| formula | symmetry | case | theory | result |
|---|---|---|---|---|
| Sc$_2$FeRh$_4$AlB$_2$ | P4/mmm | - | DFT-r2SCAN | D$_{calc}$ 7.27 g cm⁻³; ΔE vs. competing phases 326 meV per atom; cohesive energy E$_c$ 5.64 eV per atom; electronic density of states at the Fermi level N(E$_F$) 0.38 per eV per atom |
| Cu$_2$Ni$_3$S$_4$ | P$\bar{1}$ | - | r²SCAN+rVV10 | D$_{calc}$ 5.19 g cm⁻³; ΔE vs. competing phases 23 meV per atom; cohesive energy E$_c$ 4.31 eV per atom; electronic density of states at the Fermi level N(E$_F$) 0.49 per eV per atom |
| spinel magnesium scandium selenide | Fd$\bar{3}$m | - | r²SCAN+rVV10 | D$_{calc}$ 4.14 g cm⁻³; ΔE vs. competing phases 1 meV per atom; cohesive energy E$_c$ 4.84 eV per atom |
| Ba3SrTi2Tc2O12 | Pn-3m | - | DFT-r2SCAN | D$_{calc}$ 6.40 g cm⁻³; ΔE vs. competing phases 7 meV per atom; cohesive energy E$_c$ 6.11 eV per atom |
| VMn$_4$B$_3$ | I4/mcm | - | DFT-r2SCAN | D$_{calc}$ 6.70 g cm⁻³; ΔE vs. competing phases 91 meV per atom; cohesive energy E$_c$ 4.89 eV per atom; electronic density of states at the Fermi level N(E$_F$) 0.30 per eV per atom |
| MgSn$_2$Sb$_2$ | I4$_1$/amd | - | r²SCAN+rVV10 | D$_{calc}$ 4.86 g cm⁻³; ΔE vs. competing phases 43 meV per atom; cohesive energy E$_c$ 3.00 eV per atom; electronic density of states at the Fermi level N(E$_F$) 0.08 per eV per atom |
| Cu$_4$(SO$_4$)Te | P$\bar{1}$ | - | r²SCAN+rVV10 | D$_{calc}$ 5.86 g cm⁻³; ΔE vs. competing phases 65 meV per atom; cohesive energy E$_c$ 4.06 eV per atom; electronic density of states at the Fermi level N(E$_F$) 0.16 per eV per atom |
| Sc4Ti2CO3N2 | P-3m1 | - | DFT-r2SCAN | D$_{calc}$ 4.72 g cm⁻³; ΔE vs. competing phases 92 meV per atom; cohesive energy E$_c$ 6.73 eV per atom; electronic density of states at the Fermi level N(E$_F$) 0.32 per eV per atom |
| V$_4$O$_5$F$_7$ | P1 | - | r²SCAN+U | D$_{calc}$ 3.51 g cm⁻³ |
| SnSiF | P1 | no spin | r²SCAN+rVV10 | D$_{calc}$ 4.33 g cm⁻³; cohesive energy E$_c$ 4.38 eV per atom; electronic density of states at the Fermi level N(E$_F$) 0.126 per eV per atom |
| ReCN | P$\bar{6}$m2 | - | DFT-r2SCAN | D$_{calc}$ 12.49 g cm⁻³; ΔE vs. competing phases 188 meV per atom |
| BaTa$_5$Ni$_3$ | Cmme | - | DFT-r2SCAN | D$_{calc}$ 10.19 g cm⁻³; ΔE vs. competing phases 396 meV per atom; cohesive energy E$_c$ 6.03 eV per atom; electronic density of states at the Fermi level N(E$_F$) 1.01 per eV per atom |